Calculated properties

* K2BaSrSb2 (P-6m2): r²SCAN+rVV10 magnetization M 0.0 μB per atom